Formula; Case; Theory; Remark; Result
freestanding (101)-oriented ZrO2 thin film 6 cation layers thick, cut from the ferroelectric orthorhombic Pca2_1 phase; c as the polar axis, uptake of 3 H2O per surface plus transfer of 1 H⁺ from the positive to the negative surface, cell area 37 Å²; LDA on r²SCAN+rVV10 geometries; "not checked against measurements; the bare film is only metastable"; total adsorption energy E_ads of H2O per cell, referenced to the clean film (negative = exothermic) -10.933 eV
freestanding (100)-oriented Hf0.5Zr0.5O2 thin film 6 cation layers thick, cut from the ferroelectric orthorhombic Pca2_1 phase; polar axis: c, ordering: alternate Hf/Zr planes, surface substitution: O → 2 F, count on each face: 1 per 26 Å² cell; PBEsol on r²SCAN+rVV10 geometries; "not checked against measurements; the bare film is only metastable"; reaction energy relative to the bare film per O replaced by 2 F, consuming HF and releasing H2O (negative if favorable) -2.447 eV
t-HfO2 (101) slab in vacuum (P42/nmc, 5 cation layers); (a, b, c) = (3.6, 3.6, 5.2) Å for indexing, 2:1 F-for-O exchange on both faces, 4 O replaced per face per 45 Å² cell; r²SCAN on r²SCAN+rVV10 geometries; "not checked against measurements; the bare film is only metastable; it may have no barrier to the lower form; only metastable"; reaction energy relative to the bare film per O replaced by 2 F, consuming HF and releasing H2O (negative if favorable) -1.704 eV